Compound  Theory  Remark  E_c − E_F at the interface [eV]  E_F − E_v at the interface [eV]
V₆Si₅ (010) on Ba₄Sb₂O (001)  r²SCAN+rVV10 with HSE06 band edges  this method failed a lab check: a barrier's change between two metals on one substrate  0.14  0.81